Calculated properties

## amorphous phase of In-Ga-Zn-O with 4:2:3 cation stoichiometry, O atom (bonded to 2 In and 1 Ga; 3.46 Å from the defect) at interstitial H (charge -1; as a hydroxyl; nearest metals Zn at 2.4 Å, Zn at 2.6 Å, Ga at 2.7 Å, In at 2.8 Å and In at 2.8 Å)
r2SCAN results
remark: such values missed their lab check; a learned potential made the glass; metals trap two of the electrons, and in HSE06 such forms are almost never as stable as charge +1
nuclear quadrupole coupling constant C_Q of ¹⁷O: 2.27 MHz
EFG asymmetry parameter η: 0.29